tetragonal Na2H4InO4Cl in P4/nmm | GW (G0W0@r2SCAN) | calculated minimum vertical band gap: 6.422 eV
monoclinic C10H24N2O4 in C2/m | HSE06+D3(BJ) | calculated minimum vertical band gap: 5.403 eV
tetragonal Ca2TiO4 in I4/mmm | TASK | calculated minimum vertical band gap: 3.092 eV
MgWN2 in P63/mmc | OFR2 | calculated minimum vertical band gap: 1.771 eV
PbBi2O6 in P-31m, on the lattice of CaBi2O6 | HLE17 | calculated minimum vertical band gap: 0.961 eV
AgGa3As2Te2 in P-4m2 | DFT (r2SCAN) | calculated minimum vertical band gap: 0.243 eV
triclinic C16H30Si2 in P-1 | DFT (LDA) | calculated minimum vertical band gap: 3.773 eV
orthorhombic ordered Sn0.75Ge0.25O2 in Immm | B3PW91 | calculated minimum vertical band gap: 3.148 eV | median optical transition energy: 11.56 eV